formula & symmetry & system & theory & remark & result \\
\hline
fluorinated monoclinic HfO2(001), with 7.6 bridging F per nm² & - & F atom (bonded to B) of intact adsorbed BF3, coverage 0.95 per nm² & r²SCAN ΔSCF on r²SCAN+rVV10 geometries & not checked against measurements; one of several forms of this termination; the surface is metastable, as it has a lower form & F 1s core-level shift (CLS) from the line of F bound to B in gas-phase BF3 -2.82 eV; initial-state contribution to the F 1s core-level shift relative to F bonded to B in gas-phase BF3 -1.32 eV; final-state term of ΔBE(F 1s) vs. gas-phase BF3 (reference F bonded to B) -1.50 eV \\
CH2NH(ads) → CH2N(ads) + H(ads) on RuAl(110) with mixed Al/Ru termination & - & - & optB88-vdW//rev-vdW-DF2 & the same calculation in rev-vdW-DF2 missed its lab check & E_a from the adsorbed reactant 0.61 eV; E_TS relative to the gas-phase reactant -1.20 eV \\
α-cristobalite SiO2(101) with 4.9 Si-H per nm² & - & recoil ejection of Si from the surface, kick along the outward normal to the Si atom, which has 4 Si-O bonds to the surface and lies 2.36 Å below the highest atom, 1.63 nm² cell at 0 K & r²SCAN molecular dynamics & not checked against measurements & estimated final outward KE of escaped SiO following a recoil of 30.41 eV 0.84 eV \\
clean InN(000-1) 2x2, In adatom model & - & reaction Ga(C2H5)3(g) → Ga(C2H5)2* + C2H5* (dissociative adsorption; Ga(C2H5)2 goes to the N rest atom and C2H5 to the In adatom) at an adatom and the nearest rest atom (bare In and bare N), 1.30 nm² cell & RPBE//r²SCAN+rVV10 & not checked against measurements & energy of adsorption before reaction, with negative values for bound states -0.57 eV; E(product) − E(separated reactants) -1.84 eV \\
gas-phase oxidative addition IrCp + NH3 → IrH(NH2)Cp & - & - & ωB97X-D3(BJ) & - & Hirshfeld partial charge on the Ir atom of the first reactant 0.05 e; reacting N-H bond distance in reactant 2 1.01 angstrom; MBO(N–H) for the reacting bond in the second reactant 1.00; q_Hirshfeld(N) in reactant 2 -0.33 e \\
zinc-blende GaP & F-43m & N on P's site next to S on P's site, charge 0, spin 1/2, about Cs symmetry, nucleus: P with 4 Ga at 2.35 to 2.43 Å, 2.43 Å from the atom with the most spin, mean of 2 alike & HSE06 & this charge is never the stable one; the isotropic part lacks core polarization & A_iso(³¹P) 113 MHz; dipolar ³¹P hyperfine coupling T (A∥ = A_iso + 2T) 11.2 MHz \\
V_O–F pair near the orthorhombic Hf0.5Zr0.5O2(100)/amorphous SiO2 heterointerface & - & 1.8 Å into the orthorhombic Hf0.5Zr0.5O2 from interface 1 & HSE06 & one site in one model; the defect moves or rebonds away from this site; not checked against measurements & binding energy (positive if bound) relative to a free F atom (Fermi level at the VBM of orthorhombic Hf0.5Zr0.5O2) 0.99 eV; binding energy (positive if bound) relative to a free F atom (Fermi level at mid-gap of orthorhombic Hf0.5Zr0.5O2) 3.77 eV \\
single-layer WS2 with an amorphous HfO2 overlayer & - & O atom (bonded to 3 Hf at 2.11 to 2.18 Å; 2.3 Å from the defect's centre; 6.3 Å into the amorphous HfO2 from the other interface) at an O vacancy (charge +2; 6.2 Å into the amorphous HfO2 from the interface) in a stack & HSE06 ΔSCF on HSE06+D3(BJ) geometries & atoms' shifts narrowly missed their lab check; one small model of the interface; includes a wider rearrangement of the stack & defect-induced shift in the O 1s binding energy of the same atom -0.38 eV \\
diffusion of the Sc self-interstitial along the coincidence interface of Al3Sc(111) with N-terminated wurtzite AlN(000-1) & - & matched at 4:13 surface cells, rotated by 13.9°, AlN strained by 3.2% and 3.2% & RPBE & the same calculation in r2SCAN missed its lab check; an idealized interface; the defect's lowest form includes an antisite, and might come apart & defect segregation energy with respect to bulk Al3Sc (negative = bound) -3.69 eV \\
amorphous In-Ga-Zn oxide (In:Ga:Zn = 1:4:1) & - & O atom (bonded to 1 In, 2 Ga and 1 Zn; 3.85 Å from the defect) at an O vacancy holding one H (charge +1; as H on metal; the missing O was bonded to 1 In, 1 Ga and 1 Zn; nearest metals Ga at 2.1 Å, Zn at 2.1 Å, In at 2.7 Å, Ga at 2.7 Å and Zn at 3.1 Å) & r²SCAN & such values missed their lab check; a learned potential made the glass & nuclear quadrupole coupling constant C_Q of ¹⁷O 2.74 MHz; electric field gradient asymmetry parameter 0.55 \\
adsorbate-free GaN(10-10) & - & ordered monolayer of the amine C6H7N (R-NH2 → RNH2*, R = phenyl), 2.43 molecules per nm², 2 per cell & BEEF-vdW on rev-vdW-DF2 geometries & not checked against measurements; protons moved, so the layer isn't quite the equation's product & ΔE_rxn per molecule (vs uncoated surface + gas, negative if favourable) -2.09 eV \\
clean Pt(111) surface & - & surface Pt atom (bonded to 9 Pt, and to O of the adsorbate; 0.1 Å above the adsorbate-free surface's top heavy atom; one of 3 alike) beside the adsorbed product of the step OH* → O* + H* (earlier: OH is adsorbed alone), coverage 0.94 per nm² & RPBE ΔSCF on r²SCAN+rVV10 geometries & the program warned about the relaxation's electronic state; the product may have lower forms & Pt 4f7/2 binding energy (referenced to the Fermi level, calibrated to one measured line) 71.20 eV; E_B(Pt 4f7/2) − E_B(substrate Pt 4f7/2) 0.14 eV \\
rhombohedral LaAlO3 & - & N–Mg complex (N_O–Mg_Al), charge +4, C1 symmetry, local vibrational mode: the 2nd highest of 4 found about its light atoms, mainly a stretch of O-N & r²SCAN & - & fraction of the mode's kinetic energy localized on the defect's N atom 0.55; squared amplitude of the normalised mass-weighted eigenvector on one O atom at a distance of 1.30 Å from the defect N 0.35; squared amplitude of the normalised mass-weighted eigenvector on one O atom at a distance of 1.29 Å from the defect N 0.06; angle of the mode eigenvector to the crystallographic c axis at the defect's nitrogen atom 46 deg \\
a bilayer of GaSe-type Ga2SeTe (Se-Ga-Ga-Te from the bottom) on ZrSe2 in AbC BaaB stacking & - & sites lettered from the bottom, anions in capitals, strained to a common lattice & LDA & not checked against measurements; rough, as the gap is nearly or fully closed & E_v vs. top-surface vacuum level -4.878 eV; conduction band edge E_c relative to the vacuum level on the upper side -4.879 eV \\
ordered Hf0.5Zr0.5O2 & P21 & Mn substitutional on Hf, an ordered alloy, with the pure elements as reservoirs & HSE06 & a hybrid suits this metal reservoir poorly; not checked against measurements & midgap formation energy 5.45 eV; ground-state defect charge for E_F − E_V = E_g/2 -2 e; E_form at the VBM (q = +2) 5.48 eV; E_form at the VBM (q = +1) 5.79 eV; E_form at the VBM (q = 0) 6.67 eV; E_form at the VBM (q = -1) 8.47 eV \\
an extra Rh atom in borosilicate glass with four B to 15 Si & - & charge +3, Fermi level at mid-gap, mean over cells' lowest sites & PBEsol on r²SCAN geometries & not checked against measurements; the glass is a bond-switching model & E_sol vs. bulk Rh 10.90 eV; solution energy relative to an isolated Rh atom 4.22 eV \\
SiH2CH3/Mo3Si(110) (Si termination, CO precoverage 3.0 nm⁻²) & - & 1.35 nm² cell & RPBE//rev-vdW-DF2 & the same calculation in rev-vdW-DF2 missed its lab check on clean surfaces & formation energy referenced to gas-phase CH4, SiH4 and H2 -0.45 eV; shift in adsorption energy vs. the clean surface (positive if weaker) -0.04 eV \\
bond-breaking step HCOOH* → CHOH* + O* on fluorine-precovered molybdenum (321), 10.8 F nm⁻² & - & 1.11 nm² cell & harmonic transition-state theory on optB88-vdW//rev-vdW-DF2 & the same calculation in rev-vdW-DF2 missed its lab check on clean surfaces' barriers; any barrier to entering the layer is left out & log10 of the probability of reaction per impinging gas molecule at 300 °C, provided the layer does not block it -2.0 \\
gaseous PtCp2⁺ & - & cation of: bis(cyclopentadienyl)platinum & ωB97M-V//ωB97X-D3(BJ) & - & lowest-energy spin multiplicity 2 \\
reactant complex of the gas-phase ligand exchange Cu(acac)2 + SiCl4 → Cu(acac)Cl + SiCl3OC(CH3)(CHC(CH3)(O)) & - & doublet; acac: acetylacetonate & ωB97M-V//ωB97X-D3(BJ) & not checked against measurements & relative enthalpy ΔH at 298 K (isolated reactants taken as zero) -25.2 kJ mol⁻¹ \\
a free-standing (101) film of 6 cation layers cut from tetragonal (P42/nmc) ZrO2 & - & indexed on a 3.6 × 3.6 × 5.2 Å cell, with 2 H2O taken up on each face, doped with 1 Ti for Zr per 45 Å² cell, dopants in the second cation layer & one-shot HSE06 on r²SCAN+rVV10 orbitals and geometries & the same calculation in r2SCAN+rVV10 missed its lab check & titanium segregation energy E_seg (zero at mid-film, negative = more stable) -0.158 eV per Ti \\
MgO & - & vanadium substitutional on Mg, charge +1, 2 unpaired electrons, no free-carrier scattering, 1e20 defects/cm³, 300 K, relaxation-time approximation & r²SCAN + T-matrix and Boltzmann transport & this method missed its lab check on dopants that give free carriers; the defect's scattering is probably a little low; leaves out scattering by the defect's spin or reorientation & cut-off frequency below which phonon modes account for 50% of the lattice heat conduction 6.2 THz; MFP below which phonons contribute 50% of the lattice thermal conductivity 37 nm \\
the aqueous equilibrium [Ag(C2H4NO2)(H2O)3] ⇌ [Ag(C2H4NO2)(OH)]⁻ + 2 H2O + H⁺ & - & ligand, in any protonation state: glycinate & ωB97M-V/SMD//B3LYP-D4 with no outer waters and a literature proton hydration energy & this method missed its lab check; the method's mean absolute error on like measurements is 4.1 log units & ionisation constant pKa at 25 °C 9.2; ΔG°_rxn(25 °C) 52.4 kJ mol⁻¹ \\
Ti2N & P42/mnm & interstitial V & r²SCAN & - & μ(V) 0 μ_B; V_rel 10.5 Å³; nearest V–Ti separation 1.95 angstrom; nearest V–N separation 2.18 angstrom \\